Computed values

At the binary-encounter-Bethe (BEB) theory on G0W0 levels//ωB97X-D3(BJ) level, gaseous POI (name: iodooxophosphorus) (remark: not checked against measurements) shows a peak position of the electron-impact ionization cross section of 64 eV.
According to r2SCAN+rVV10//rev-vdW-DF2, the reaction Cu(hfac)2* → Cu(CF3C(O)CC(CF3)O)(hfac)* + H* on Al-terminated θ-CuAl2(001) precovered with 10.9 H per nm² (1.83 nm² cell, hfac: hexafluoroacetylacetonate) (remark: the same calculation in rev-vdW-DF2 missed its lab check on clean surfaces' barriers; the barrier may be too high, as the path starts above the reactants' lowest state; the surface itself rearranges; the layer rearranges into a higher form than its reference, and a lower one may exist; a lower path, on which other bonds change too, may exist; further bonds break past the saddle) has an apparent activation energy relative to the gas-phase reactant of -0.91 eV and a ΔEa,app (covered − clean), with gas-phase reference states of 3.00 eV.
According to GGA-PBEsol, lattice diffusion of Cl in fcc Au (remark: the same calculation in r2SCAN missed its lab check) has a ΔE_sub of Cl relative to the most stable Cl state there of 0.00 eV and an excess energy of the Cl_Au–V_Au defect complex over the most favorable Cl state there of 0.00 eV.
At the HSE06-D3(BJ) on r2SCAN+rVV10 geometries level, a bilayer of H-WSTe (S-W-Te from the bottom) in AbA AbA stacking (stacking listed bottom to top, anions in uppercase) (remark: not checked against measurements; sensitive to the layer spacing, which this method didn't relax) shows an energy difference ΔE with respect to the AbA BcB stacking order of 160.86 meV per unit cell.
According to r2SCAN on HSE06 geometries, a vanadium-for-Ti substitution in antiferrodistortive SrTiO3 (charge 0, spin 1/2, about C1 symmetry, nucleus: V with 6 O at 1.75 to 2.02 Å, part of the defect and with the most spin) (remark: not checked against measurements; some of the distortion may be the host's own) has a ⁵¹V quadrupolar coupling constant of -3.85 MHz.
At the B2GP-PLYP-D3(BJ)//ωB97X-D3(BJ) level, the gas-phase dissociation SbMe2(OSiMe3) → SbMe(OSiMe3) + CH3 (remark: not checked against measurements) shows a bond cleavage energy at 0 K of 2.47 eV.
At the HSE06 level, the Si–vacancy complex (SiHf–VO) in Hf1 O2 in Pca21 (charge -3, spin 1/2, on the O site with 3 Hf at a mean 2.10 Å, about C1 symmetry, nucleus: O with 4 Hf at 2.14 to 2.23 Å, 3.47 Å from the atom with the most spin) (remark: the electron may be partly the host's own) shows an isotropic hyperfine parameter a for ¹⁷O of -14.1 MHz, an A_dip(¹⁷O) (A∥ = A_iso + 2A_dip) of -5.22 MHz, a nuclear quadrupole coupling constant of ¹⁷O of 1.26 MHz, a η_EFG of 0.41, a N↑ − N↓ in the atom's Voronoi cell of 0.062 electrons and a site-projected net spin of s character (PAW sphere) of 0.002 electrons.
According to RPBE on r2SCAN geometries, dissolved Ir in Ni3Si in Pm-3m (rich limits set by the pure elements or spontaneous vacancies, ignoring other compounds) (remark: the same calculation in r2SCAN missed its lab check) has a Q (V_Ni mechanism, equilibrium, Ni-rich, from the most stable site) of 2.49 eV and an equilibrium Ea for Ni-vacancy-assisted diffusion from the ground-state site, Si-rich of 1.92 eV.
At the rev-vdW-DF2 level, an ordered monolayer of the phosphonic acid C12H27O3P (R-PO(OH)2 → RPO3* + H2, R = dodecyl) on bare (111)-oriented silver surface (remark: this kind of calculation missed its lab check) shows an optimal packing density among 3.47, 3.97 and 4.63 (lowest energy per molecule) of 3.47 molecules/nm².
At the PBE0-D3(BJ)/SMD//B3LYP-D4 level, the wet-etch step in which HF in water breaks the Sc-N bond of the ScN cluster model Sc(OH)F(H2O)-NHSc(OH)2(H2O) (3 additional explicit H₂O, etchant at 1 mol L⁻¹, path starting with binding of the new group at the metal center) (remark: this method missed its lab check; includes the metal's uptake of water; the metal may hold too few waters; forms with a further bridge, which can be much lower, were left out) shows a G(reactant complex) − G(separated reactants) at 25 °C of -83.1 kJ/mol, a Gibbs free energy of the first transition state (Sc-F bond formation) relative to the separated reactants at 25 °C of -53.6 kJ/mol, a ΔG(INT) relative to isolated reactants (bond unbroken, new metal-bound group other than H₂O, T = 25 °C) of -108.0 kJ/mol, a Gibbs energy of the Sc–N cleavage/H-transfer transition state TS2 at 25 °C relative to the reactants at infinite separation of -63.7 kJ/mol and a product-complex free energy at 25 °C, referenced to the free reactants of -169.1 kJ/mol.
According to LAK on r2SCAN geometries, an O vacancy (charge +1; the missing O was bonded to 1 In and 2 Ga; nearest metals In at 2.1 Å, Ga at 2.2 Å, Ga at 2.4 Å, Ga at 2.8 Å and Ga at 2.8 Å) in amorphous In-Ga oxide (In:Ga = 1:5) (remark: not checked against measurements; a learned potential made the glass; this form is never the stable one in HSE06) has a second-moment width √M2 of the full In, Ga and H ESR hyperfine envelope of 711.0 mT, a standard deviation of the full EPR spectrum due to In, Ga and H hyperfine splittings excluding the largest-contributing nucleus of 6.3 mT and a fractional spin participation ratio in a supercell of approximately 180 atoms of 0.023.
According to optB88-vdW//rev-vdW-DF2, Si2Cl6* on Si-terminated tetragonal MoSi2(112) with Br* preadsorbed at 4.8 nm⁻² (surface cell area 1.24 nm²) (remark: the same calculation in rev-vdW-DF2 missed its lab check on clean surfaces) has an E_ads (negative if bound) of -0.55 eV and an adsorption energy relative to that on the clean surface (positive = destabilized) of 0.19 eV.